{"compound": "Li + K system (two neutral atoms in free space)", "system": "lowest state found, E(AB) − E(A) − E(B)", "method": "scalar-relativistic PBE0", "remark": "not checked against measurements", "two-body interaction energy at 1.2 Å separation [eV]": 12.49, "two-body interaction energy at 1.3 Å separation [eV]": 8.737, "two-body interaction energy at 1.4 Å separation [eV]": 6.237, "two-body interaction energy at 1.5 Å separation [eV]": 4.561, "two-body interaction energy at 1.6 Å separation [eV]": 3.416, "two-body interaction energy at 1.8 Å separation [eV]": 2.012}